Calculated properties

According to r2SCAN, HfZrN2 (P4/mmm) has an average volume per atom of 11.8 Å^3/atom.
At the r2SCAN+rVV10 level, triclinic C20H28N4NiO14 (P-1) shows an average volume per atom of 8.6 Å^3/atom.